Simulation summary

Within HSE06, ordered Sr0.5Ca1.5ZnNAs (space group Pm, monoclinic) is found to have an average distance from the Sr site to its 2 nearest neighbors of 2.624 Å.